monoclinic HfO2, S(O)-Ca(Hf) associate, ground-state configuration in each charge state by DD-r²SCAN (remark: not checked against measurements) → min eig(P_ij), elastic dipole tensor, q = +2, E_F − E_VBM = 0 (positive for expansion) 15.6 eV, second-largest principal value of the elastic dipole tensor P_ij at q = +2 with the Fermi level at the valence band edge (positive sign for expansion) 20.6 eV, maximum eigenvalue of the elastic dipole tensor P_ij for q = +2 and E_F = E_VBM (positive = expansive) 30.8 eV
zinc-blende GaP [#216], P(Ga), charge +1, spin 1/2, about C3v symmetry, nucleus: Ga with 4 P at 2.34 to 2.36 Å, 2.34 Å from the atom with the most spin, mean of 3 alike by HSE06 (remark: the isotropic part lacks core polarization) → smallest-magnitude principal value of the ⁶⁹Ga hyperfine tensor -29.8 MHz, ⁶⁹Ga principal hyperfine coupling constant (second largest in magnitude) -33.8 MHz, gallium-69 hyperfine parameter along the principal axis of strongest coupling -35.7 MHz
beta-Si3N4 [P63/m], Tc on Si's site, charge 0, spin 1/2, about Cs symmetry, nucleus: N with 2 Si at 1.70 to 1.72 Å and 1 Tc at 1.87 Å, 1.87 Å from the atom with the most spin by HSE06 → ¹⁴N principal hyperfine coupling constant (smallest in magnitude) -1.97 MHz, nitrogen-14 hyperfine interaction tensor eigenvalue with the middle absolute value -2.68 MHz, largest-magnitude principal component of the nitrogen-14 hyperfine interaction -3.75 MHz, core polarisation term of the ¹⁴N isotropic HFCC 0.45 MHz
cubic diamond (C), Mo(C), charge +1, spin 1/2, about C2v symmetry, nucleus: C with 4 C at 1.50 to 1.56 Å, 2.57 Å from the atom with the most spin, mean of 4 alike by r²SCAN on HSE06 geometries (remark: in a test radical the isotropic part was over 25% off the all-electron value) → isotropic ¹³C hyperfine coupling constant 31.7 MHz, ¹³C anisotropic hyperfine parameter b (A∥ = a + 2b) 2.59 MHz
dissociation of adsorbed BHOC(CH3)(CHC(CH3)(O)) into acac* and BH* on Ir(100), acac: acetylacetonate by r²SCAN+rVV10//rev-vdW-DF2 (remark: not checked against measurements) → energy change of the surface reaction, each species adsorbed on its own -0.48 eV
intact Si-O bond near the Si4O5N2/Si interface on the (001) face, 1.3 Å into the Si from interface 2, total charge 0, reaction: Si-O + H2 → Si-H + H-O by HISS (remark: one path at one site in one model; not checked against measurements) → ΔE‡ (forward) 1.33 eV, reverse energy barrier 1.30 eV, reaction energy, ΔE 0.04 eV
reaction MoH2(EtCp)2* → MoH2(cyclo[C(CHCH3)CHCHCHCH])(EtCp)* + H* on Mo(110) precovered with 9.1 H per nm², surface cell area 1.75 nm² by harmonic transition-state theory on RPBE//rev-vdW-DF2 (remark: may be too fast, as any rise to the separated fragments isn't counted) → log10(reaction probability per collision from the gas) at 300 °C, site blocking by the layer ignored 0.0
Si(100)-(2×1), with one H on each dimer atom, reaction Si-H* + MgCp2 → Si-C5H5* + MgH(C5H5) (ligand's swap with surface hydrogen), 1.18 nm² cell by transition-state theory on rev-vdW-DF2//r²SCAN+rVV10 (remark: not checked against measurements) → log10 of the first-order rate constant in s⁻¹ for barrier crossing from the adsorbed state at 100 °C -6.0, log10 of the first-order rate constant in s⁻¹ for barrier crossing from the adsorbed state at 200 °C -2.0, log10 of the first-order rate constant in s⁻¹ for barrier crossing from the adsorbed state at 300 °C 0.6, log10 of the first-order rate constant in s⁻¹ for barrier crossing from the adsorbed state at 400 °C 2.4
amorphous indium gallium zinc oxide with an atomic ratio of In:Ga:Zn = 2:3:1, O atom (neighbours Ga at 1.84 Å (which has 4 O), Ga at 2.06 Å (5 O), In at 2.38 Å (6 O), In at 2.45 Å (6 O); 2.3 Å from the defect) at an O vacancy with one H 5.5 Å away (charge +1; as H on metal; the missing O was bonded to 1 In and 2 Ga; the metals nearest to the vacant site are Ga at 1.8 Å, Ga at 2.1 Å, In at 2.3 Å, Ga at 2.8 Å and Ga at 3.3 Å) by r²SCAN (remark: such values missed their lab check; a learned potential made the glass) → ¹⁷O NMR quadrupolar coupling parameter C_Q -3.46 MHz, quadrupolar asymmetry 0.35
TiRu [#221], vacancy-assisted beryllium migration, at a Ru lattice site with a paired Ru vacancy, rich limits bounded by the pure elements or by spontaneously forming vacancies, no competing compounds included by r²SCAN (remark: this method missed its lab check; a structure wasn't relaxed in its final electronic state; an upper bound; diffusion in real samples may be far faster) → Q with thermal equilibrium vacancies (Ru-rich limit) 7.04 eV, Q with thermal equilibrium vacancies (Ti-rich limit) 5.34 eV
PtAl2 [Fm-3m], fluorite-type structure, in biaxial tension in (111), equal strains in the plane, free along its normal by r²SCAN (remark: past the first instability in r2SCAN) → length of the most stretched Al–Al bond at 20% biaxial strain 3.494 Å, length of the most stretched Al–Al bond at 22% biaxial strain 3.532 Å
zinc-blende SiC, O(C)-B(Si) associate, 3C polytype, charge +1, C3v symmetry, atom: the defect's B, with 3 C as neighbours by r²SCAN → Einstein frequency along the stiffest axis (all other atoms fixed) 753 cm-1, second-highest vibrational wavenumber from the single-atom partial Hessian (all other atoms frozen) 752 cm-1, single-atom vibrational frequency in the softest direction with all other atoms frozen 620 cm-1